We ran rev-vdW-DF2//r²SCAN+rVV10 on Mo(C6H6)2 adsorbed on clean Pt(111) (A = 1.07 nm² per cell) (remark: this method missed its lab check on desorption; crowded by its periodic images; its electronic state is in doubt; the adsorbed molecule has a nearly broken bond) and found that its adsorption energy for molecular (undissociated) adsorption, negative if favourable is -2.91 eV.
We ran r²SCAN+rVV10 on Hf(MeCp)2Me(OMe) adsorbed on bare TiN(100) (adsorbed as the whole molecule, 0.56 per square nanometre) and found that its shortest O-Ti bond length between adsorbate and surface is 2.41 Å, its largest change in Hf–O bond distance upon adsorption is 0.111 Å, its largest change in Hf–C bond distance upon adsorption is -0.036 Å and its largest change in C–O bond distance upon adsorption is 0.031 Å.
When an O atom (bonded to 3 Ga at 1.87 to 2.03 Å) in In-Ga-Zn oxide (amorphous, 1:4:1 metal atomic ratio) (undefected host, quenched structure no. 2) is calculated with HSE06 on r²SCAN geometries (remark: such values missed their lab check; a learned potential made the glass; the sign means little, as η is near 1), the ¹⁷O quadrupolar coupling constant C_Q is -4.20 MHz.
We ran HSE06 on r²SCAN+rVV10 geometries on rock salt AlN with Mg on 16.7% of the cation sites and V on 8.33% of the cation sites (stress-free, one quasi-random Al36Mg8V4N48 cell) (remark: not checked against measurements) and found that its VBM position with the wurtzite VBM as zero, anion-aligned is 0.24 eV and its lowest unoccupied level relative to that of the wurtzite phase, aligned at the anions is -0.24 eV.
We ran PBE0-D3(BJ) on the gas-phase reaction P(OiPr)3 → P(OiPr)2 + OiPr and found that its reactant P-O distance to the leaving group is 1.643 Å, its Σ(Wiberg-Mayer bond orders) to the leaving ligand is 0.79, its relaxed force constant of the dissociating bond is 383 N/m, its Q$_{Bader}$(L), L = leaving ligand, reactant geometry is -0.77 e and its ΔE$_{elec}$ for dissociation into unrelaxed fragments is 394 kJ/mol.
When an As-on-N substitution in beta-silicon nitride (charge state +2, arsenic relaxed from the 6h nitrogen site to an interstitial-like position next to the vacancy) is calculated with r²SCAN + T-matrix (remark: not checked against measurements; the defect's scattering is probably a little low; a weak resonance can come from the cell's size; this method makes the pure crystal's conductivity far too high), the resonance frequency for phonon scattering is 2.8 THz.
We ran rev-vdW-DF2//r²SCAN+rVV10 on the reaction Sc* + 3 F* + HI(g) → Sc vacancy + ScF2I(g) + HF(g) at a top Sc atom (originally bonded to 5 F) on ScF$_3$(100) surface at its five-coordinated site (surface area of 1.62 nm² per cell) (remark: r2SCAN+rVV10 missed its lab check on which materials etch; the vacancy's form may be peculiar to r2SCAN+rVV10) and found that its overall reaction energy, normalized per atom removed is 5.29 eV.
We ran r²SCAN-D4//PBE0-D3(BJ) on the gas-phase reaction TaF5 + H2S → TaF4(SH) + HF (remark: not checked against measurements) and found that its 298 K reaction enthalpy is 68.8 kJ/mol.